First-principles data

At the RPBE//rev-vdW-DF2 level, the H-transfer step from adsorbed HCO to the Mo(111) surface, HCO* → CO* + H* (remark: not checked against measurements) shows a reaction energy at infinite separation of the adsorbed species of -0.56 eV.
At the optB88-vdW//r2SCAN+rVV10 level, the reaction Hf(NMe2)4 → Hf(NMe2)3* + NMe2* (Hf(NMe2)4 = tetrakis(dimethylamido)hafnium) at a full inhibitor layer of trimethylamine (bound by NMe3 → C3H8N* + ½ H2; 3.2 per nm²), less one molecule per cell, on bare Ru(0001) slab (supercell area of 1.57 nm²) (remark: not checked against measurements; the inhibitors move aside, over an unknown barrier) shows a ΔE, separated reactants → adsorbed products of -0.45 eV.